We ran r2SCAN meta-GGA on Sn₃Co₂Fe (space group No. 51) and found that its volume is 17.5 Å³ per atom.